Calculated properties

Crystal	Symmetry	System	Method	Remark	Result
3C-SiC	No. 216	iron-for-carbon substitution (Fe_C), +2 charge state with 2 unpaired electrons, Fe displaced to an interstitial-like position next to a vacancy	PBEsol	from a small supercell, whose images affect the defect strongly; rough, as it relaxed to another structure than r2SCAN's; that move may be an artifact of one k-point; rough, as its distortion may be an artifact of one k-point; sensitive to a small gap between the defect's levels	stretching constant k(Fe–C) for the nearest C among atoms neighboring Fe or its starting site 7.5 eV/Å²; Fe–C stretching force constant for the 2nd to 3rd nearest C atoms among the neighbors of Fe and of its initial site 6.4 eV/Å²; stretching constant k(Fe–Si) for the nearest Si among atoms neighboring Fe or its starting site 11.4 eV/Å²; Fe–Si stretching force constant for the 2nd to 3rd nearest Si atoms among the neighbors of Fe and of its initial site 10.3 eV/Å²; Fe–Si stretching force constant for the 4th to 5th nearest Si among the neighbors of Fe and of its initial site 4.2 eV/Å²; Fe–Si stretching force constant for the 6th nearest Si among the neighbors of Fe and of its initial site 2.7 eV/Å²
C	Fd-3m	interstitial Fe, charge -1, 1 unpaired electron	PBEsol	rough, as its spin state depends on the k-points; sensitive to a small gap between the defect's levels	bond-stretching force constant k between Fe and its nearest C neighbor 33.9 eV/Å²; Fe–C stretching force constant for the 2nd to 4th nearest C atoms 19.3 eV/Å²; spring constant along the line from iron to the 5th closest carbon atom 20.5 eV/Å²; Fe–C stretching force constant for the 6th to 7th nearest C atoms 22.1 eV/Å²; Fe–C stretching force constant for the 8th to 9th nearest C atoms 7.5 eV/Å²